Calculated properties

Within HSE06 hybrid DFT, tetragonal Co4 Lu1 Yb1 (I-4m2) (remark: doubtful: it includes the strain energy of another functional's geometry) is found to have an E_mix (ref. YbCo2 and LuCo2, both Fd-3m) of -3.505 meV per atom.